First-principles data

1. amorphous gallium-zinc oxide (1:2 Ga:Zn), O atom (bonded to 1 Ga and 3 Zn; 3.21 Å from the defect) at interstitial H (charge +1; as a hydroxyl; nearest metals Zn at 2.3 Å, Ga at 2.4 Å, Ga at 2.8 Å, Zn at 3.0 Å and Zn at 3.1 Å): LAK on r2SCAN geometries (remark: such values missed their lab check; a learned potential made the glass; includes a lasting rearrangement of the glass; the sign means little, as η is near 1) quadrupole coupling C_Q of ¹⁷O -3.05 MHz